Compound, Space group, Functional, Result, experimental value
NiAs-type manganese monoselenide, -, DFT-PBE, density 5.80 g/cm^3; energy relative to competing phases 12 meV/atom; cohesive energy of the solid 3.69 eV atom⁻¹, "MnSe (cubic, Fm-3m): density 5.59 g/cm³ (288 K); MnSe (α, Fm-3m): cohesive energy 697.5 kJ/mol (298 K, mass spectrometry)"
RbK₂Br₃, I4/m, r2SCAN+rVV10, calculated VBM–CBM gap 4.6 eV, -